Computed values

Formula & Space group & Case & Theory & Remark & Result \\
\hline
C54 TiSi$_{2}$ & - & lutetium at the titanium position, substituted fraction x = 1/12 & HSE06 & - & N(E) within ~0.4 eV of E$_{F}$ 0.300 states/eV per atom \\
Sr$_{3}$Au$_{2}$Sn$_{2}$ & C2/m & neutral gold-on-tin antisite defect, 28-atom supercell & rev-vdW-DF2 & - & N(E) within ~0.4 eV of E$_{F}$ 0.513 states/eV per atom \\
Pd$_{2}$AuZn & P4/mmm & - & HSE03+SOC & - & N(E) within ~0.4 eV of E$_{F}$ 0.232 states/eV per atom \\
TiNi$_{2}$Te$_{3}$ & P2$_{1}$/m & neutral vacancy on the tellurium sublattice (next to 3 Ni and 1 Ti), 24-atom supercell & rVV10 & - & N(E) within ~0.4 eV of E$_{F}$ 0.852 states/eV per atom \\
ZrPdPtSi2 & I-4m2 & - & PBEsol & - & N(E) within ~0.4 eV of E$_{F}$ 0.541 states/eV per atom; ΔE$_{mix}$ vs. I4/mmm ZrPt$_{2}$Si$_{2}$ and I4/mmm ZrPd$_{2}$Si$_{2}$ -14.00 meV atom⁻¹ \\
Zr$_{2}$Co$_{2}$Al & Immm & - & AM05 & - & N(E) within ~0.4 eV of E$_{F}$ 0.929 states/eV per atom \\
VCo$_{3}$ & Pm$\bar{3}$m & lead at the cobalt position, substituted fraction x = 1/24 & r²SCAN+SOC & - & N(E) within ~0.4 eV of E$_{F}$ 0.819 states/eV per atom \\
Sr2Zn4GaSn3 & P-4m2 & Sb substituting for Sn (4-fold site), 1 in 12 & r²SCAN+D3(BJ)-ATM & - & N(E) within ~0.4 eV of E$_{F}$ 0.228 states/eV per atom \\
TiPo & P63/mmc & Hf substituting for Ti, 25% Hf & HSE06 & - & N(E) within ~0.4 eV of E$_{F}$ 0.501 states/eV per atom \\
ScCoFeGe$_{2}$ & I$\bar{4}$m2 & nickel at the iron position, substituted fraction x = 1/5 & HISS & - & N(E) within ~0.4 eV of E$_{F}$ 0.261 states/eV per atom \\
L12 TiPt$_{3}$ & Pm$\bar{3}$m & - & v2-sregTM & - & N(E) within ~0.4 eV of E$_{F}$ 0.746 states/eV per atom \\
TiPt4S3Se7 & P3m1 & neutral Se-on-Pt antisite (site 1 of 4), 45-atom cell & rVV10 & doubtful: the average over energy may be far from the value at the Fermi level itself, and can even change the other way & N(E) within ~0.4 eV of E$_{F}$ 0.301 states/eV per atom \\
MgScAu & P$\bar{6}$2m & - & r²SCAN-L & - & N(E) within ~0.4 eV of E$_{F}$ 0.819 states/eV per atom \\
VMoIr6 & P-6m2 & Cu substituting for Ir (site 2 of 2), 5.56% Cu & LDA & - & N(E) within ~0.4 eV of E$_{F}$ 0.594 states/eV per atom \\
HfMn$_{4}$P$_{2}$ & P4$_{2}$/mnm & - & LDA & - & N(E) within ~0.4 eV of E$_{F}$ 0.919 states/eV per atom \\
rock-salt NbC & - & - & rev-vdW-DF2 & - & N(E) within ~0.4 eV of E$_{F}$ 0.355 states/eV per atom \\